crystal  case  method  remark  result
β-Si3N4(0001) with 6.0 NH2 and 6.0 NH per nm²  reaction N-H* + Mn(iPr-amd)2 → N-Mn(iPr-amd)* + HiPr-amd (first ligand exchange; iPr-amd = N,N'-diisopropylacetamidinato), 1.50 nm² cell  r2SCAN+rVV10  -  R(H-N) in the transition-state geometry, new bond 1.27 Å; R(Mn-N) in the transition-state geometry, new bond 2.30 Å; d(N–H) at the TS (bond cleaved) 1.34 Å; transition-state interatomic distance of the Mn–N bond broken in the reaction, smaller of two values 2.13 Å; R(Mn-N) in the transition-state geometry, longer of the two bonds broken 3.11 Å; minimum possible magnitude of the imaginary frequency at the saddle point 1083 cm-1
bare AlN(10-10)  reaction MeOH → OMe* + H* (dissociative adsorption), 0.93 nm² cell  r2SCAN+rVV10  -  R(H-N) in the transition-state geometry, new bond 1.64 Å; R(O-Al) in the transition-state geometry, new bond 1.87 Å; d(H–O) at the TS (bond cleaved) 1.08 Å; minimum possible magnitude of the imaginary frequency at the saddle point 349 cm-1
2×1-reconstructed silicon (100) surface with each dimer capped by one OH and one H, every OH at the same end along the row  reaction O-H* + O-SiH(NMe2)2* → (O)2SiH(NMe2)* + HNMe2 (later ligand exchange; following O-H* + SiH(NMe2)3 → O-SiH(NMe2)2* + HNMe2; the grafted Si is bonded to one O of the surface), 1.18 nm² cell  r2SCAN+rVV10  -  saddle-point distance R(H···N) of the bond formed in the reaction 1.04 Å; saddle-point distance R(Si···O) of the bond formed in the reaction 2.26 Å; TS bond length of the scissile O-H bond 1.73 Å; TS bond length of the scissile Si-N bond 1.90 Å
hydroxylated m-HfO2(-111) with 2.3 terminal and 2.3 bridging OH per nm²  reaction O-H* + O-SiH2(NEt2)* → (O)2SiH2* + HNEt2 (later ligand exchange; following O-H* + SiH2(NEt2)2 → O-SiH2(NEt2)* + HNEt2; the grafted Si is bonded to one O of the surface), 1.31 nm² cell  r2SCAN+rVV10  other bonds change too  saddle-point distance R(H···N) of the bond formed in the reaction 1.37 Å; saddle-point distance R(Si···O) of the bond formed in the reaction 1.93 Å; TS bond length of the scissile O-H bond 1.17 Å; TS bond length of the scissile Hf-N bond 3.27 Å; TS bond length of the scissile Si-N bond 1.85 Å; lower limit on νi of the TS imaginary mode 688 cm-1